LAK on r²SCAN geometries predicts that a Ga atom (with a share of the trapped electrons; neighbours O at 1.84, 1.87 and 1.90 Å; nearest metal In at 2.61 Å; 1.88 Å from the defect) at an O vacancy (charge 0; the missing O was bonded to 2 In and 1 Ga; nearest metals In at 1.5 Å, Ga at 1.9 Å, Zn at 3.0 Å, In at 3.1 Å and Ga at 3.4 Å) in InGaZnO4 in a low-density amorphous state at 4.75 g/cm³ (remark: such values missed their lab check; a learned potential made the glass; includes a lasting rearrangement of the glass) has a ⁷¹Ga NMR quadrupolar coupling parameter C_Q of 10.4 MHz and a quadrupolar asymmetry parameter η_Q of 0.85.